Q: What does r²SCAN+rVV10 with HSE06 band edges give for I-43d Bi4Ge3O12(110) on Ama2 Sr2GeSe4(100) (remark: this method missed its lab check)?
A: The conduction band offset of Bi4Ge3O12 with respect to Sr2GeSe4 is 0.81 eV.